{"compound": "AgFeV₂O₇", "space_group": "#2", "system": "(001) surface plane, terminated by O over Ag, from the bulk band edges", "method": "hybrid DFT (HSE06)", "ionization potential [eV]": 7.72}
{"compound": "AgBiCr₂O₈", "space_group": "#82", "system": "(112) surface plane, terminated by O over O, O and O, from the bulk band edges", "method": "DFT (r2SCAN)", "ionization potential [eV]": 7.29}
{"compound": "MoO3", "space_group": "Cmcm", "system": "(010) surface, ending in O over Mo, from the bulk band edges", "method": "hybrid DFT (HSE06)", "ionization potential [eV]": 9.00, "measured": "MoO3 (Pnma): ionisation energy = 9.5 eV"}
{"compound": "Na₃Ca₃AlP₄", "space_group": "#186", "system": "(10-10) surface plane, terminated by Ca over 2 Na, from the bulk band edges", "method": "hybrid DFT (HSE06)", "ionization potential [eV]": 2.79}
{"compound": "Pb₄ZrTi₃O₁₂", "space_group": "#107", "system": "(100) surface plane, terminated by ZrTi₃O₈ over Pb₄O₄, from the bulk band edges", "method": "hybrid DFT (HSE06)", "ionization potential [eV]": 5.96}
{"compound": "Ba₂BS₆", "space_group": "#14", "system": "(001) surface plane, terminated by Ba over S and S, from the bulk band edges", "method": "hybrid DFT (HSE06)", "ionization potential [eV]": 5.37}
{"compound": "Sn3GeO8", "space_group": "Immm", "system": "(010) surface, ending in 2 O over Sn3GeO4, from the bulk band edges", "method": "DFT (r2SCAN)", "ionization potential [eV]": 8.23}
{"compound": "MgCdTe₂", "space_group": "#8", "system": "(010) surface plane, terminated by MgCdTe₂ over MgCdTe₂, from the bulk band edges", "method": "r2SCAN+rVV10", "ionization potential [eV]": 5.83}
{"compound": "LuBiO₃", "space_group": "#62", "system": "(001) surface plane, terminated by 2 O over O, from the bulk band edges", "method": "DFT (r2SCAN)", "ionization potential [eV]": 5.05}
{"compound": "Sc₃AlO₆", "space_group": "#148", "system": "(11-20) surface plane, terminated by a half-occupied layer of Sc over O, from the bulk band edges", "method": "DFT (r2SCAN)", "ionization potential [eV]": 4.50}
{"compound": "ZrNb₃O₆", "space_group": "#148", "system": "(11-20) surface plane, terminated by O over O, NbO and NbO, from the bulk band edges", "method": "hybrid DFT (HSE06)", "ionization potential [eV]": 5.55}
{"compound": "BiB₂O₄F", "space_group": "#145", "system": "(10-10) surface plane, terminated by O over BiF (out of BiF₂) and B, from the bulk band edges", "method": "hybrid DFT (HSE06)", "ionization potential [eV]": 8.43}
{"compound": "Ba₂Cd(BO₃)₂", "space_group": "#12", "system": "(11-2) surface plane, terminated by O over O and Ba, from the bulk band edges", "method": "hybrid DFT (HSE06)", "ionization potential [eV]": 5.84}
{"compound": "HfGe₂O₆", "space_group": "#15", "system": "(100) surface plane, terminated by O over Hf, from the bulk band edges", "method": "DFT (r2SCAN)", "ionization potential [eV]": 8.24}
{"compound": "Mg₂AuAlSe₄", "space_group": "#121", "system": "(001) surface plane, terminated by a half-occupied layer of Mg over 2 Se, from the bulk band edges", "method": "hybrid DFT (HSE06)", "ionization potential [eV]": 7.05}
{"compound": "AsSe₂", "space_group": "#12", "system": "(001) surface plane, terminated by Se over AsSe, from the bulk band edges", "method": "r2SCAN+rVV10", "ionization potential [eV]": 4.92}
{"compound": "Ca(H₂SO₄)₂(HSO₄)₂", "space_group": "#2", "system": "(001) surface plane, terminated by HO over O, from the bulk band edges", "method": "hybrid DFT (HSE06)", "ionization potential [eV]": 9.39}
{"compound": "Ba₃Al₂P₄", "space_group": "#62", "system": "(101) surface plane, terminated by 2 Ba over Ba, from the bulk band edges", "method": "r2SCAN+rVV10", "ionization potential [eV]": 2.92}
{"compound": "ZnSe₂O₅", "space_group": "#60", "system": "(110) surface plane, terminated by O over Zn, from the bulk band edges", "method": "DFT (r2SCAN)", "ionization potential [eV]": 6.89}
{"compound": "Ca4GeN4", "space_group": "P21/c", "system": "(001) surface, ending in Ca over N, from the bulk band edges", "method": "hybrid DFT (HSE06)", "ionization potential [eV]": 2.59}
{"compound": "P₂O₅", "space_group": "#43", "system": "(010) surface plane, terminated by a half-occupied layer of O over O and P, from the bulk band edges", "method": "hybrid DFT (HSE06)", "ionization potential [eV]": 11.28}
{"compound": "BaAu₂GeS₄", "space_group": "#20", "system": "(010) surface plane, terminated by Ba over 2 S, from the bulk band edges", "method": "DFT (r2SCAN)", "ionization potential [eV]": 3.36}
{"compound": "Ba₂VN₃", "space_group": "#64", "system": "(010) surface plane, terminated by Ba over N, from the bulk band edges", "method": "hybrid DFT (HSE06)", "ionization potential [eV]": 2.32}
{"compound": "Ba₂Sc₂(B₂O₅)(BO₃)₂", "space_group": "#15", "system": "(101) surface plane, terminated by a half-occupied layer of ScO₂ over BO, from the bulk band edges", "method": "DFT (r2SCAN)", "ionization potential [eV]": 6.13}
{"compound": "BaMn₂As₂", "space_group": "#139", "system": "(103) surface plane, terminated by Mn over As, from the bulk band edges", "method": "DFT (r2SCAN)", "ionization potential [eV]": 3.64}
{"compound": "Sr₂Ca₂As₂O", "space_group": "#139", "system": "(116) surface plane, terminated by a half-occupied layer of Ca over As, from the bulk band edges", "method": "hybrid DFT (HSE06)", "ionization potential [eV]": 3.40}
{"compound": "Ba₃Si₂B₆O₁₆", "space_group": "#2", "system": "(010) surface plane, terminated by Ba over O, from the bulk band edges", "method": "DFT (r2SCAN)", "ionization potential [eV]": 5.19}
{"compound": "CoCrO4", "space_group": "Cmcm", "system": "(112) surface, ending in O over O, O and CrO, from the bulk band edges", "method": "hybrid DFT (HSE06)", "ionization potential [eV]": 8.13}
{"compound": "La2Ti3O9", "space_group": "C2/m", "system": "(31-1) surface, ending in Ti3O6 over La2O3, from the bulk band edges", "method": "DFT (r2SCAN)", "ionization potential [eV]": 6.62}
{"compound": "SrSc₂Se₄", "space_group": "#62", "system": "(001) surface plane, terminated by Se over Sr, from the bulk band edges", "method": "hybrid DFT (HSE06)", "ionization potential [eV]": 5.70}
{"compound": "HgZnS2", "space_group": "P-4m2", "system": "(001) surface, ending in half a plane of Hg over S, from the bulk band edges", "method": "DFT (r2SCAN)", "ionization potential [eV]": 5.58}
{"compound": "GaSbS3", "space_group": "Pnma", "system": "(111) surface, ending in S (out of GaS) over GaS, SbS, Ga (out of GaS) and S, from the bulk band edges", "method": "hybrid DFT (HSE06)", "ionization potential [eV]": 6.61}